Task: estimate the ωB97M-V//ωB97X-D3(BJ) result for the gas-phase dissociation InMeBr → InMe + Br (remark: not checked against measurements).
Answer: bond dissociation energy at 0 K 2.19 eV

Task: estimate the LAK result for AlLaPt [Pnma, No. 62] (r2SCAN structure, axes b < a < c).
Answer: ballistic conductance per area (across the (001) plane) 0.201 ×10¹⁵ S/m², ballistic conductance per area (across the (100) plane) 0.246 ×10¹⁵ S/m², ballistic conductance per area (across the (010) plane) 0.243 ×10¹⁵ S/m², ballistic conductance per area (across the (110) plane) 0.261 ×10¹⁵ S/m², ballistic conductance per area (across the (101) plane) 0.232 ×10¹⁵ S/m² and ballistic conductance per area (across the (011) plane) 0.236 ×10¹⁵ S/m²

Q: What does PBEsol give for the band of the antisymmetric C-H stretch of CH3 bonded to N (the higher in wavenumber of 2 such; 2 modes per cell) at the reacting site after the step O-H* + SiMe2(NMe2)2 → O-SiMe2(NMe2)* + HNMe2 on hydroxylated α-Al$_{2}$O$_{3}$(0001) with a bridging OH density of 15.3 nm⁻² (1.4 nm² cell) (remark: the product may have lower forms)?
A: The mean length of the stretching bonds is 1.103 Å.

Q: What does r2SCAN+rVV10 give for a lone Ru adatom on the Cr-alloyed Ta(110) surface, with Cr in 25% of top-layer sites (remark: not checked against measurements; the program warned about an electronic state; the added element's arrangement is assumed)?
A: The hopping diffusion barrier in the easiest direction is 0.997 eV and the barrier for exchange with a surface atom is 1.196 eV.

Task: estimate the HSE06 ΔSCF on r2SCAN+rVV10 geometries result for an O atom (bonded to H and C; donating an H bond to O) of intact adsorbed acetic acid on surface-hydroxylated m-ZrO$_{2}$(-111) (4.5 OH_br/nm²) (coverage 0.75 per nm²) (remark: its lab check passed, but had no case like this; at best metastable, as a reacted form is lower; a bond of the surface opens).
Answer: core-level O 1s binding energy (from the vacuum level of the adsorbate-free surface, calibrated to one measured line) 537.61 eV and core-level O 1s binding-energy shift (relative to the substrate's own line) 2.97 eV

Q: What does HSE06 give for a hydrogen interstitial paired with a vacancy on the arsenic sublattice in AlAs (in its lowest form at each charge) (remark: it may have changed its form; not checked against measurements)?
A: The change in formation energy at -2% biaxial strain in the (001) plane in the most favourable orientation (charge +2, Fermi level at the valence band top) is 53 meV.

Q: What does LDA on r2SCAN+rVV10 geometries give for an Al_Hf–V_O pair at the 180° domain wall lying in the (010) plane of the polar o-phase (Pca2₁) of HfO$_{2}$ (with the tetragonal pattern reversed and the polar layers in register, which is locally Pbca, charge +1, defect at (0, 0, 0) and (0.25, -0.25, -0.25) of the non-polar parent's cell, 3-fold O site, one defect per 53 Å² of wall) (remark: not checked against measurements; uncorrected for its images' field, which can attract the wall)?
A: The binding energy to the wall (positive if they attract) is -0.004 eV and the size of its energy difference between the two domains is 0.770 eV.

Task: estimate the rev-vdW-DF2 result for B adsorbed on Ni/Si-terminated NiSi(111) (axes b < a < c, 1.3 B atoms/nm², most stable site) (remark: this method missed its lab check on pure metals).
Answer: adsorption energy (B taken from gaseous BH3 minus 3/2 H2, negative if exothermic) -1.02 eV

Task: estimate the LAK with a full core hole on r2SCAN geometries result for an O atom (neighbours Ga at 1.90 Å (which has 5 O), In at 2.12 Å (5 O), In at 2.17 Å (5 O), In at 2.35 Å (5 O); 3.16 Å from the defect) at an O vacancy (charge +2; the missing O was bonded to 2 In and 2 Zn; nearest metals In at 2.0 Å, Zn at 2.4 Å, In at 2.7 Å, Zn at 2.8 Å and In at 3.4 Å) in amorphous indium gallium zinc oxide with an atomic ratio of In:Ga:Zn = 4:1:1 (1 eV broadening, energy scale calibrated to ZnO's measured peak) (remark: not checked against measurements; a learned potential made the glass; includes a lasting rearrangement of the glass).
Answer: peak cross-section of the O K-edge absorption (1st of 3 peaks) 0.95 Mb, peak cross-section of the O K-edge absorption (2nd of 3 peaks) 0.64 Mb and peak cross-section of the O K-edge absorption (3rd of 3 peaks) 0.66 Mb

Task: estimate the ωB97M-V//r2SCAN+rVV10 result for SiMe3F adsorbed on fluorinated monoclinic HfO2(-111), with 18.3 F per nm² (coverage 0.76 per nm², intact) (remark: not checked against measurements; the surface is metastable, as it has a lower form; a bond of the surface opens).
Answer: adsorption energy (negative if bound) -1.16 eV

Q: What does scalar-relativistic r2SCAN give for a free pair of neutral sulfur and gallium atoms (lowest electronic state found, spin-unrestricted)?
A: The expectation value of S² (0.5 Å apart) is 0.76, the expectation value of S² (0.6 Å apart) is 0.75, the expectation value of S² (0.7 Å apart) is 0.75, the expectation value of S² (0.8 Å apart) is 0.75, the expectation value of S² (0.9 Å apart) is 0.75 and the expectation value of S² (1 Å apart) is 0.75.

Task: estimate the HSE06 result for a Ge atom (bonded to 1 O at 1.78 Å and 3 Ge at 2.42 to 2.50 Å; 0.9 Å into the Ge from the interface) in a stack of SiO$_{2}$ on (001) germanium (remark: one small model of the interface).
Answer: intrinsic-atomic-orbital (IAO) charge of Ge (ground state) 0.51 e